Calculated properties

thallium cadmium chloride (TlCdCl₃) [P4/mmm] by r2SCAN+rVV10 -> formation energy -1.3 eV/atom
NpAsSe [P2₁/m] by r2SCAN meta-GGA -> largest local moment 3.68 μB, μ_0M_s 0.00 T, abs(P(E_F)) 0.0 %
BaIr₆P₂ [P4/mmm] by r2SCAN meta-GGA -> formation energy -0.5 eV/atom
CuMn2F6 [C2/m] by r2SCAN meta-GGA -> formation energy -2.5 eV/atom
ordered Cs₀.₄Li₀.₆I [C2/m] by r2SCAN meta-GGA -> atomic volume 40 Å³/atom
K₂NaAlP₂ [Ibam] by HSEsol -> magnetic moment 0.0 μB/atom
NdO4H5 [Pnma] by a learned potential, on a structure that the potential relaxed and DFT didn't -> mean atomic volume of the structure optimised with a machine-learned potential and not with DFT 8.98 Å³/atom, MLIP formation energy (MLIP-relaxed structure, no DFT relaxation) -1.780 eV/atom, machine-learned force field energy above the hull of competing phases (MLFF-optimised geometry, not optimised by DFT) 48 meV atom⁻¹
Li₅ZnSnSb [R3m] by r2SCAN+rVV10 -> atomic volume 17 Å³/atom
Cs₃Mo₂I₉ [P3̄m1] by r2SCAN+rVV10 -> largest local moment 2.27 μB, μ_0M_s 0.00 T, E(lowest non-FM order) − E(FM) -23 meV per magnetic atom
Cs3RbPdI2 [R-3m] by DFT (PBE) -> mass per unit volume 3.08 g/cc, formation energy ΔE_cp relative to the most competing phases 102 meV atom⁻¹, atomisation energy per atom 2.12 eV/atom
V₃O₄ [P1̄] by r2SCAN+U -> formation energy -2.4 eV/atom
ErZnF₅ [P2₁/m] by r2SCAN meta-GGA -> atomic volume 13 Å³/atom